CrGaRu2 in No. 225, on the lattice of CrMn2Ga by r²SCAN-L → density of states within about 0.2 eV of the Fermi level 1.106 states/eV per atom, mean Fermi velocity 1.767 10⁵ m/s, spin polarisation near the Fermi level 75.11 %, largest spin moment on one atom 1.653 μB
Lu2C3N6 in C2/m by DD-RSH-CAM+SOC → theoretical smallest direct gap 4.864 eV
CuRu2W in No. 225 by HSEsol → density of states within about 0.2 eV of the Fermi level 0.763 states/eV per atom, mean Fermi velocity 3.922 10⁵ m/s
BaO3Pd in No. 221 by DFT (LDA) (remark: doubtful: it includes the strain energy of another functional's geometry) → formation energy -1.64 eV/atom
O6PbSrTe in No. 149, +4.5% shear strain between [0001] and [11-20] by DFT-PBEsol → energy relative to the unstrained cell 3.294 meV/atom, shear stress 1.496 GPa
Al5As3InP3 in No. 156 by DD-r²SCANH → theoretical band gap 1.53 eV
AsBaO6Sb in No. 149, at 8 GPa by DFT (LDA) → volume 13.3 Å³/atom
PSc2Se in No. 123, on the lattice of Sc2AsSe by DFT (r2SCAN) → density of states within about 0.2 eV of the Fermi level 0.398 states/eV per atom, mean Fermi velocity 6.259 10⁵ m/s, Drude plasma energy (mean over directions) 4.654 eV, Drude plasma energy (in the basal plane) 4.633 eV, Drude plasma energy (along c) 4.695 eV, resistivity times mean free path, ρλ (mean over directions) 15.45 10⁻¹⁶ Ω m²
AlHf4Ru in No. 97 by hybrid DFT (HSE06) → volume 19.7 Å³/atom
AlIrMoW in No. 47 by rev-vdW-DF2 (remark: doubtful: it includes the strain energy of another functional's geometry) → formation energy -0.23 eV/atom
Ga2InNi3Ti3 in No. 38 by DFT-PBEsol → longitudinal speed of sound in a polycrystal 5.684 km/s, transverse speed of sound in a polycrystal 2.990 km/s, elastic Debye temperature 411.6 K
HfLuO6Sb in No. 149 by AM05 (remark: doubtful) → hole mass (harmonic mean over directions) 2.205 m_e
Ca2La2Ir in P4/mmm by hybrid DFT (HSE06) → volume 37.2 Å³/atom
CPbV2 in No. 194 by PBEsol+DMFT → largest lasting moment of a d shell in the paramagnet 0.187 μB, largest instantaneous moment of a d shell 1.821 μB, mass enhancement of the quasiparticles 1.233
In2LuN4Sc in No. 10 by HSE06+BSE → refractive index at 589 nm with excitons 3.001
Ga3In2P4Sb in No. 160, -0.8% biaxial strain in the (0001) plane by PBE0 → theoretical band gap 1.01 eV